DFT results

## SnGeSi2O8 [C2]
SevenNet-0 (machine-learned potential) results
cell volume per atom: 16.3 Å³ per atom

## A7 antimony(0001) slab, 14.7-Å-thick slab
PBE+D4 results
electron work function: 4.29 eV
experiment: Sb (rhombohedral, R-3m): work function 4.6 eV

## Na3BSe2S [#9]
PBEsol results
me*: 1.27 m_e

## CuClBr [#8]
PBE+D3(BJ) results
average spacing between neighboring layers: 5.728 Å

## MoW2(110) slab [#67], 3.8-Å-thick slab
r²SCAN results
density of states within about 0.2 eV of the Fermi energy: 0.918 states/eV per atom

## RuWTa2(110) slab [#123], 11.2-Å-thick slab
MACE-MPA-0 (machine-learned potential) results
surface energy γ: 2.68 J m-2

## vacancy-ordered double perovskite cesium tin(IV) chloride(110) slab [#225], 11.0-Å-thick slab
PBEsol+D3(BJ) results
remark: doubtful: it includes the strain energy of another functional's geometry
surface energy γ: 0.28 J m-2

## bcc Fe [Im-3m], (001) surface, 9.8 Å film
PBEsol results
remark: doubtful
film thickness measured between the outermost atomic centers: 8.397 Å